Crystal & Symmetry & Case & Functional & Remark & Result \\
\hline
PbRu$_{2}$SnO$_{6}$ & P4/mmm & - & r2SCAN meta-GGA & - & net spin moment 0.4 μB per atom \\
HfNbN2 & Ama2 & - & PET-MAD-S 1.6 (machine-learned potential) & - & K$_{0}$ 231 GPa \\
KInP2S7 & C2 & -1.5% biaxial strain in the (010) plane & r2SCAN meta-GGA & doubtful & electron effective mass m* 1.74 m0 \\
GaGe & F$\bar{4}$3m & lattice fixed to that of SnGe & DFT (PBE) & - & average DOS within approximately ±0.2 eV of the Fermi level 0.729 states/eV per atom; mean magnitude of the group velocity on the Fermi surface 6.159 10⁵ m/s \\
AlInGa2Zn2O8 & Pm & - & DFT (PBEsol) & - & minimum first-shell distance around O 1.851 Å; longest O bond length in the first coordination shell 2.247 Å \\
ordered CdSe$_{0.2}$Te$_{0.8}$ & I4/mmm & - & DFT (PBEsol) & - & K$_{0}$ 58 GPa \\
MgPbO$_{2}$ & P4mm & - & PBE0@PBE & - & theoretical minimum direct energy gap 3.980 eV \\
PbCdS$_{2}$ & P3m1 & - & HSE06@PBE & - & theoretical electronic band gap 1.7 eV \\